First-principles data

At the optB86b-vdW level, a (101) slab of tetragonal cadmium indium selenide in I-42m (film thickness 5.3 Å) shows an E_vac − E_CBM of 4.71 eV.